DFT results

formula; case; functional; remark; result
am-InGaZnO4; "In atom (bonded to 6 O; 3.16 Å from the defect) at an O vacancy holding two H (charge +2; as one H on metal and a hydroxyl; the missing O was bonded to 3 In and 1 Zn; nearest metals In at 2.0 Å, In at 2.3 Å, In at 2.4 Å, Zn at 2.4 Å and Zn at 3.0 Å)"; HSE06 on r2SCAN geometries; "such values missed their lab check, which had only other elements; a learned potential made the glass"; ¹¹⁵In quadrupolar coupling constant C_Q -149 MHz
amorphous In-Ga-Zn oxide (In:Ga:Zn = 2:2:1); "In atom (with a share of the trapped electrons; neighbours O at 2.22, 2.23 and 2.26 Å; nearest metal Ga at 2.85 Å; 4.18 Å from the defect) at interstitial H (charge -1; as a hydroxyl; nearest metals Ga at 2.5 Å, In at 2.7 Å, Ga at 3.2 Å, In at 3.2 Å and Ga at 3.5 Å)"; HSE06 on r2SCAN geometries; "such values missed their lab check, which had only other elements; a learned potential made the glass; it may ionize in a larger cell; metals trap two of the electrons, and in HSE06 such forms are almost never as stable as charge +1; includes a lasting rearrangement of the glass"; "¹¹⁵In quadrupolar coupling constant C_Q -304 MHz; ηQ 0.13"
amorphous In-Ga-Zn oxide (In:Ga:Zn = 4:1:1); "In atom (bonded to 6 O; 3.98 Å from the defect) at an O vacancy (charge +2; the missing O was bonded to 3 In and 1 Zn; nearest metals In at 2.3 Å, In at 2.4 Å, In at 2.4 Å, Zn at 2.7 Å and Ga at 3.6 Å)"; LAK on r2SCAN geometries; "such values missed their lab check, which had only other elements; a learned potential made the glass; includes a lasting rearrangement of the glass"; ¹¹⁵In quadrupolar coupling constant C_Q -213 MHz
a-InZnO (In:Zn = 1:1); "In atom (bonded to 5 O; to 6 O without the defect; 2.24 Å from the defect) at an O vacancy (charge 0; the missing O was bonded to 4 In; nearest metals In at 1.9 Å, In at 2.1 Å, In at 2.2 Å, In at 2.4 Å and Zn at 3.5 Å)"; LAK on r2SCAN geometries; "such values missed their lab check, which had only other elements; a learned potential made the glass; it may ionize in a larger cell"; ¹¹⁵In quadrupolar coupling constant C_Q -196 MHz